When 3C-SiC (F-43m, #216) (ε_biax = +1.5% in the (001) plane) is calculated with Tersoff (force field), the energy relative to the unstrained cell is 5.962 meV/atom and the mean in-plane stress, positive in tension is 6.055 GPa.
When the magnesium mercury telluride Mg2Hg3Te5 (Imm2, #44) ([100], [010] shear strain component = +2.25%) is calculated with PET-OMat-S+D3(BJ) (machine-learned potential), the energy relative to the unstrained cell is 0.373 meV/atom and the shear stress is 0.152 GPa.
When Pt2NCl (P42, #77) ((001) plane strained biaxially by +1.5%, remaining dimensions unchanged) is calculated with PET-OMat-S (machine-learned potential), the energy relative to the unstrained cell is 3.983 meV/atom and the mean in-plane stress, positive in tension is 1.886 GPa.
When SiO2 (P6222) (+3% biaxial strain in the (10-10) plane, other dimensions held) is calculated with BKS (force field), the energy relative to the unstrained cell is 29.07 meV/atom and the mean in-plane stress, positive in tension is 10.73 GPa.
When HfSnS2Se2 (P3m1, #156) ((0001) plane strained biaxially by -3.6%, remaining dimensions unchanged) is calculated with LDA, the energy relative to the unstrained cell is 32.35 meV/atom and the mean in-plane stress, positive in tension is -6.526 GPa.
When the tin germanide SnGe (P3m1, #156) (uniaxial ε_[0001] = -3.6%, ε⊥ = 0) is calculated with GFN1-xTB (tight binding), the energy relative to the unstrained cell is 12.69 meV/atom and the uniaxial stress, positive in tension is -3.828 GPa.
When the barium strontium hafnium oxide BaSrHf2O6 (Cmmm, #65) (uniaxial ε_[100] = +1.5%, ε⊥ = 0) is calculated with MACE-MPA-0 (machine-learned potential), the energy relative to the unstrained cell is 2.524 meV/atom and the uniaxial stress, positive in tension is 3.502 GPa.
We ran PET-MAD-S 1.6+D3(BJ) (machine-learned potential) on Hf2TiS3Se3 (Cm, #8) (ε_biax = -1.5% in the (001) plane) and found that its energy relative to the unstrained cell is 5.065 meV/atom and its mean in-plane stress, positive in tension is -2.389 GPa.
When CdHgSeTe (Pmm2, #25) (ε_biax = -3% in the (001) plane) is calculated with r2SCAN+rVV10, the energy relative to the unstrained cell is 7.290 meV/atom and the mean in-plane stress, positive in tension is -1.236 GPa.
When orthorhombic PtSi (uniaxially strained by +3% along [100]) is calculated with PET-OMAD-S (machine-learned potential), the energy relative to the unstrained cell is 5.244 meV/atom and the uniaxial stress, positive in tension is 3.772 GPa.
When the Mn-Co-Ni compound Mn3Co2Ni7 (P2/m, #10) (ε_biax = +1.6% in the (001) plane) is calculated with MACE-MPA-0 (machine-learned potential), the energy relative to the unstrained cell is 6.576 meV/atom and the mean in-plane stress, positive in tension is 5.645 GPa.
When Ga3PAs2 (P3m1) (+0.75% biaxial strain in the (0001) plane) is calculated with GFN1-xTB (tight binding), the energy relative to the unstrained cell is 1.026 meV/atom and the mean in-plane stress, positive in tension is 0.931 GPa.
When Nb2AlC MAX phase (P63/mmc) (+2% biaxial strain in the (11-20) plane) is calculated with PET-OMat-S (machine-learned potential), the energy relative to the unstrained cell is 11.38 meV/atom and the mean in-plane stress, positive in tension is 6.101 GPa.
When LaSi2NbO8 (I-4m2, #119) (ε_biax = +0.8% in the (100) plane) is calculated with CHGNet 0.3.0+D3(BJ) (machine-learned potential), the energy relative to the unstrained cell is 1.873 meV/atom and the mean in-plane stress, positive in tension is 3.148 GPa.
We ran PET-OMat-S (machine-learned potential) on galena (PbS) (Fm-3m) (+1% biaxial strain in the (001) plane, other dimensions held) and found that its energy relative to the unstrained cell is 2.134 meV/atom and its mean in-plane stress, positive in tension is 1.229 GPa.
We ran GFN1-xTB (tight binding) on BN (Fmm2, #42) (uniaxially strained by -1.2% along [100]) and found that its energy relative to the unstrained cell is 3.259 meV/atom and its uniaxial stress, positive in tension is -9.434 GPa.